DFT results

Q: What does ωB97M-V without VV10//ωB97X-D3(BJ) give for gaseous VCl3(NEt2) (name: trichloro(diethylamido)vanadium) (remark: not checked against measurements)?
A: The mean electronic polarisability at zero frequency is 21.1 Å³.